Relaxed structures from a DFT study of SiHI2 adsorbed on Si-terminated NiSi2(111) precovered with 15.6 Ni per nm²

They can include metastable forms and reference structures, such as a clean host or a free molecule. Learned potentials proposed many of the starting structures, and made any amorphous part.

A slab (HI2Ni54Si73), relaxed in rev-vdW-DF2 with the first 54 atoms held:
130
Lattice="11.5344 0 0 -5.7672 9.9891 0 0 0 27.5" pbc="T T F"
Si 0 2.22 6
Si 3.845 2.22 6
Si 7.69 2.22 6
Si -1.922 5.55 6
Si 1.922 5.55 6
Si 5.767 5.55 6
Si -3.845 8.879 6
Si 0 8.879 6
Si 3.845 8.879 6
Ni 1.922 1.11 6.785
Ni 5.767 1.11 6.785
Ni 9.612 1.11 6.785
Ni 0 4.44 6.785
Ni 3.845 4.44 6.785
Ni 7.69 4.44 6.785
Ni -1.922 7.769 6.785
Ni 1.922 7.769 6.785
Ni 5.767 7.769 6.785
Si 0 0 7.57
Si 3.845 0 7.57
Si 7.69 0 7.57
Si -1.922 3.33 7.57
Si 1.922 3.33 7.57
Si 5.767 3.33 7.57
Si -3.845 6.659 7.57
Si 0 6.659 7.57
Si 3.845 6.659 7.57
Si 1.922 1.11 9.139
Si 5.767 1.11 9.139
Si 9.612 1.11 9.139
Si 0 4.44 9.139
Si 3.845 4.44 9.139
Si 7.69 4.44 9.139
Si -1.922 7.769 9.139
Si 1.922 7.769 9.139
Si 5.767 7.769 9.139
Ni 0 0 9.924
Ni 3.845 0 9.924
Ni 7.69 0 9.924
Ni -1.922 3.33 9.924
Ni 1.922 3.33 9.924
Ni 5.767 3.33 9.924
Ni -3.845 6.659 9.924
Ni 0 6.659 9.924
Ni 3.845 6.659 9.924
Si 0 2.22 10.709
Si 3.845 2.22 10.709
Si 7.69 2.22 10.709
Si -1.922 5.55 10.709
Si 1.922 5.55 10.709
Si 5.767 5.55 10.709
Si -3.845 8.879 10.709
Si 0 8.879 10.709
Si 3.845 8.879 10.709
Si -1.909 3.321 12.293
Si 1.932 3.324 12.277
Si 5.782 3.324 12.28
Si -3.832 6.652 12.292
Si 0.014 6.652 12.293
Si 3.858 6.654 12.282
Si -5.756 9.98 12.282
Si -1.91 9.98 12.28
Si 1.937 9.98 12.283
Ni 0.02 2.208 13.041
Ni 3.853 2.215 13.03
Ni 7.698 2.206 13.041
Ni -1.911 5.543 13.047
Ni 1.942 5.539 13.041
Ni 5.777 5.54 13.043
Ni -3.832 8.876 13.043
Ni 0.016 8.879 13.041
Ni 3.857 8.872 13.036
Si 5.778 1.104 13.943
Si 9.628 1.099 13.92
Si 0.015 4.431 13.927
Si 7.701 4.425 13.928
Si -1.905 7.767 13.928
Si 1.94 7.761 13.92
Si 5.773 7.766 13.92
Si 1.93 1.097 13.95
Si 3.86 4.44 13.95
Si 3.84 2.223 15.323
Si 0.012 2.206 15.385
Si 7.71 2.187 15.387
Si -1.911 5.543 15.406
Si 1.94 5.546 15.385
Si 5.795 5.559 15.385
Si -3.84 8.851 15.385
Si 0.039 8.877 15.387
Si 3.846 8.879 15.397
Ni 1.942 1.083 16.221
Ni 5.755 1.116 16.206
Ni 9.64 1.096 16.163
Ni 0.03 4.422 16.168
Ni 3.877 4.436 16.221
Ni 7.699 4.403 16.17
Ni -1.886 7.78 16.17
Ni 1.949 7.752 16.163
Ni 5.765 7.77 16.163
Ni 3.84 2.223 17.514
Ni 0.01 2.187 17.602
Ni 7.718 2.165 17.605
Ni -1.919 5.548 17.624
Ni 1.956 5.558 17.602
Ni 5.777 5.564 17.599
Ni -3.853 8.863 17.599
Ni 0.062 8.881 17.605
Ni 3.845 8.879 17.625
Si 5.819 3.329 17.884
Si -1.896 9.945 17.88
Si 1.895 3.346 17.957
Si -1.907 3.318 18.182
Si 3.863 6.636 18.173
Si 0.017 6.652 18.183
Si -5.738 9.986 18.172
Si -3.829 6.651 18.274
Si 1.933 9.983 18.294
Ni 9.639 1.102 18.737
Ni 0.021 4.428 18.711
Ni 7.685 4.409 18.709
Ni -1.899 7.79 18.709
Ni 1.942 7.75 18.738
Ni 5.772 7.767 18.718
Ni 5.72 1.137 18.815
Ni 3.864 4.312 18.85
Ni 2.043 1.157 18.851
Si 3.921 2.173 19.846
H 5.266 1.399 20.375
I 2.19 0.859 21.391
I 4.178 4.322 21.394

A slab (HI2Ni54Si73), relaxed in rev-vdW-DF2 with the first 54 atoms held:
130
Lattice="11.5344 0 0 -5.7672 9.9891 0 0 0 27.5" pbc="T T F"
Si 0 2.22 6
Si 3.845 2.22 6
Si 7.69 2.22 6
Si -1.922 5.55 6
Si 1.922 5.55 6
Si 5.767 5.55 6
Si -3.845 8.879 6
Si 0 8.879 6
Si 3.845 8.879 6
Ni 1.922 1.11 6.785
Ni 5.767 1.11 6.785
Ni 9.612 1.11 6.785
Ni 0 4.44 6.785
Ni 3.845 4.44 6.785
Ni 7.69 4.44 6.785
Ni -1.922 7.769 6.785
Ni 1.922 7.769 6.785
Ni 5.767 7.769 6.785
Si 0 0 7.57
Si 3.845 0 7.57
Si 7.69 0 7.57
Si -1.922 3.33 7.57
Si 1.922 3.33 7.57
Si 5.767 3.33 7.57
Si -3.845 6.659 7.57
Si 0 6.659 7.57
Si 3.845 6.659 7.57
Si 1.922 1.11 9.139
Si 5.767 1.11 9.139
Si 9.612 1.11 9.139
Si 0 4.44 9.139
Si 3.845 4.44 9.139
Si 7.69 4.44 9.139
Si -1.922 7.769 9.139
Si 1.922 7.769 9.139
Si 5.767 7.769 9.139
Ni 0 0 9.924
Ni 3.845 0 9.924
Ni 7.69 0 9.924
Ni -1.922 3.33 9.924
Ni 1.922 3.33 9.924
Ni 5.767 3.33 9.924
Ni -3.845 6.659 9.924
Ni 0 6.659 9.924
Ni 3.845 6.659 9.924
Si 0 2.22 10.709
Si 3.845 2.22 10.709
Si 7.69 2.22 10.709
Si -1.922 5.55 10.709
Si 1.922 5.55 10.709
Si 5.767 5.55 10.709
Si -3.845 8.879 10.709
Si 0 8.879 10.709
Si 3.845 8.879 10.709
Si -1.909 3.318 12.282
Si 1.933 3.323 12.289
Si 5.777 3.323 12.282
Si -3.831 6.652 12.283
Si 0.016 6.651 12.294
Si 3.853 6.659 12.286
Si -5.753 9.984 12.286
Si -1.907 9.984 12.284
Si 1.936 9.983 12.279
Ni 0.005 2.212 13.048
Ni 3.857 2.215 13.044
Ni 7.705 2.206 13.041
Ni -1.912 5.536 13.039
Ni 5.773 5.546 13.032
Ni -3.824 8.868 13.035
Ni 0.015 8.88 13.042
Ni 3.854 8.884 13.046
Ni 1.944 5.54 13.052
Si 1.925 1.098 13.915
Si 5.777 1.11 13.948
Si 0.017 4.436 13.932
Si 7.694 4.431 13.917
Si -1.901 7.756 13.922
Si 1.934 7.762 13.931
Si 5.779 7.777 13.91
Si 9.632 1.104 13.971
Si 3.861 4.43 13.962
Si 0.023 2.236 15.402
Si 3.818 2.196 15.377
Si 7.725 2.209 15.365
Si -1.915 5.532 15.389
Si 1.954 5.531 15.412
Si 5.781 5.586 15.355
Si -3.806 8.86 15.387
Si 0.01 8.887 15.386
Si 3.85 8.871 15.393
Ni 1.911 1.071 16.157
Ni 5.792 1.145 16.21
Ni 9.649 1.106 16.245
Ni 3.901 4.415 16.233
Ni 7.683 4.417 16.163
Ni 0.018 4.453 16.177
Ni -1.892 7.745 16.164
Ni 1.93 7.754 16.173
Ni 5.799 7.8 16.151
Ni 0.047 2.219 17.623
Ni 3.808 2.176 17.585
Ni 7.735 2.212 17.59
Ni -1.927 5.527 17.61
Ni 1.99 5.507 17.638
Ni 5.798 5.592 17.553
Ni -3.809 8.873 17.613
Ni 0.012 8.884 17.596
Ni 3.872 8.863 17.608
Si 5.731 3.333 17.656
Si -1.871 3.319 18.115
Si 0.036 6.64 18.091
Si -5.751 9.984 18.149
Si 1.952 9.962 18.094
Si 3.87 6.639 18.217
Si -3.815 6.658 18.163
Si -1.898 9.968 18.236
Si 1.971 3.331 18.31
Ni 1.937 1.092 18.735
Ni 0.022 4.443 18.727
Ni 7.653 4.375 18.724
Ni -1.881 7.74 18.723
Ni 1.938 7.756 18.711
Ni 5.794 7.764 18.712
Ni 5.808 1.129 18.759
Ni 9.634 1.093 18.852
Ni 3.975 4.4 18.855
Si 7.007 2.619 19.972
H 5.964 1.344 20.323
I 5.056 4.234 21.186
I 8.986 1.566 21.325

A slab (HI2Ni54Si73), relaxed in rev-vdW-DF2 with the first 54 atoms held:
130
Lattice="11.5344 0 0 -5.7672 9.9891 0 0 0 27.5" pbc="T T F"
Si 0 2.22 6
Si 3.845 2.22 6
Si 7.69 2.22 6
Si -1.922 5.55 6
Si 1.922 5.55 6
Si 5.767 5.55 6
Si -3.845 8.879 6
Si 0 8.879 6
Si 3.845 8.879 6
Ni 1.922 1.11 6.785
Ni 5.767 1.11 6.785
Ni 9.612 1.11 6.785
Ni 0 4.44 6.785
Ni 3.845 4.44 6.785
Ni 7.69 4.44 6.785
Ni -1.922 7.769 6.785
Ni 1.922 7.769 6.785
Ni 5.767 7.769 6.785
Si 0 0 7.57
Si 3.845 0 7.57
Si 7.69 0 7.57
Si -1.922 3.33 7.57
Si 1.922 3.33 7.57
Si 5.767 3.33 7.57
Si -3.845 6.659 7.57
Si 0 6.659 7.57
Si 3.845 6.659 7.57
Si 1.922 1.11 9.139
Si 5.767 1.11 9.139
Si 9.612 1.11 9.139
Si 0 4.44 9.139
Si 3.845 4.44 9.139
Si 7.69 4.44 9.139
Si -1.922 7.769 9.139
Si 1.922 7.769 9.139
Si 5.767 7.769 9.139
Ni 0 0 9.924
Ni 3.845 0 9.924
Ni 7.69 0 9.924
Ni -1.922 3.33 9.924
Ni 1.922 3.33 9.924
Ni 5.767 3.33 9.924
Ni -3.845 6.659 9.924
Ni 0 6.659 9.924
Ni 3.845 6.659 9.924
Si 0 2.22 10.709
Si 3.845 2.22 10.709
Si 7.69 2.22 10.709
Si -1.922 5.55 10.709
Si 1.922 5.55 10.709
Si 5.767 5.55 10.709
Si -3.845 8.879 10.709
Si 0 8.879 10.709
Si 3.845 8.879 10.709
Si -1.906 3.322 12.28
Si 1.935 3.322 12.285
Si 5.78 3.322 12.287
Si -3.83 6.652 12.284
Si 0.014 6.651 12.282
Si 3.858 6.652 12.285
Si -5.752 9.98 12.296
Si -1.909 9.98 12.284
Si 1.937 9.979 12.28
Ni 0.015 2.223 13.047
Ni 3.852 2.208 13.037
Ni 7.712 2.207 13.032
Ni -1.906 5.54 13.038
Ni 1.934 5.543 13.045
Ni 5.781 5.549 13.037
Ni -3.822 8.866 13.044
Ni 0.017 8.87 13.038
Ni 3.849 8.865 13.047
Si 1.928 1.094 13.932
Si 5.782 1.117 13.905
Si 9.637 1.096 13.926
Si 3.871 4.424 13.912
Si 7.691 4.424 13.905
Si -1.905 7.759 13.942
Si 5.784 7.772 13.932
Si 0.013 4.438 13.957
Si 1.93 7.759 13.957
Si 0.022 2.218 15.399
Si 3.833 2.194 15.392
Si 7.733 2.195 15.377
Si -1.956 5.518 15.359
Si 1.979 5.517 15.367
Si 5.783 5.573 15.392
Si -3.811 8.86 15.407
Si 0.01 8.924 15.36
Si 3.857 8.861 15.399
Ni 5.788 1.143 16.147
Ni 7.671 4.405 16.147
Ni 1.917 1.078 16.178
Ni 9.664 1.08 16.169
Ni 3.906 4.404 16.153
Ni 0.011 4.456 16.222
Ni -1.866 7.737 16.2
Ni 1.913 7.752 16.222
Ni 5.792 7.79 16.178
Si 0.014 6.651 17.4
Ni 3.837 2.188 17.614
Ni 7.726 2.199 17.591
Ni 0.026 2.27 17.624
Ni -1.965 5.52 17.561
Ni 1.989 5.512 17.565
Ni 5.791 5.572 17.614
Ni -3.777 8.84 17.638
Ni 3.814 8.832 17.624
Ni 0.004 8.931 17.561
Si 5.782 3.321 18.051
Si -5.752 9.98 18.082
Si -1.887 3.331 18.176
Si 1.931 3.331 18.234
Si 3.848 6.651 18.235
Si 1.939 9.958 18.175
Si -3.816 6.653 18.283
Si -1.903 9.967 18.284
Ni 1.92 1.094 18.722
Ni 5.795 1.12 18.708
Ni 9.637 1.095 18.696
Ni 3.876 4.422 18.711
Ni 7.695 4.41 18.708
Ni 5.78 7.78 18.722
Ni 0.018 4.622 18.84
Ni -1.808 7.703 18.811
Ni 1.773 7.663 18.841
Si -0.058 6.693 19.896
H -1.422 7.478 20.378
I -0.309 4.516 21.397
I 1.697 8.008 21.396
